At the HSE06@PBE level, the GeSnO4(001) surface [P2_1/c] (10.3 Å film) shows an electron affinity χ of 5.9 eV.
At the r2SCAN meta-GGA level, W2Ni3Si Laves phase (remark: doubtful: it includes the strain energy of another functional's geometry) shows a heat of formation of -0.3 eV per atom.
According to SevenNet-0 (machine-learned potential), YHfNi4 [F-43m] has a polycrystalline shear wave velocity of 1.968 km/s and a Debye temperature from elastic wave velocities of 271.7 K.
According to DFT (PBEsol), an Al_Ge center in Ca4GeN4 [P2_1/c] (1 in 4) has a net spin magnetisation per cell of 0.975 μB and a largest local magnetic moment (spin contribution) of 0.146 μB.
At the DFT (PBEsol) level, As substituting for S (site 2 of 2) in Cd2SSe [P3m1] (12.5% As) (remark: doubtful: the moment doesn't fit the electron count, so bands are partly filled on this k-mesh) shows a computed maximum gap around the Fermi energy of 0.469 eV and a computed energy gap between occupied and unoccupied states of 0.000 eV.
According to r2SCAN meta-GGA, the TiWO5(100) surface [Pmn2_1] (7.6 Å film) has an E_surf of 0.6 J/m2.
According to DFT (PBEsol), a Sc_Ca center in CrB-type calcium monosilicide (1 in 16) has a substitution energy E_sub of 0.0 eV.
According to PBE+D3, the LiAg2(001) surface [P2/m] (6.7 Å film) (remark: doubtful) has a N(E) within ~0.2 eV of EF of 0.320 states/eV per atom.